First-principles data

Within r²SCAN, an O atom (of a hydroxyl; neighbours Ga at 1.92 Å (which has 4 O), Zn at 1.96 Å (4 O), Zn at 2.39 Å (5 O); H at 0.974 Å; 0.97 Å from the defect) at interstitial H (charge +1; as a hydroxyl; nearest metals Zn at 2.3 Å, Ga at 2.4 Å, Zn at 2.8 Å, Zn at 2.9 Å and Zn at 3.1 Å) in underdense amorphous InGaZnO4 of density 5.53 g/cm³ (remark: not checked against measurements; a learned potential made the glass; without the cell's charged background, about 0.2 eV higher per unit of positive charge; with the core hole its sign may differ) is found to have an initial-state ΔBE(O 1s) vs. the O mean in the defect-free film of 1.12 eV and a change in the atom's initial-state O 1s binding energy on introducing the defect of 1.48 eV.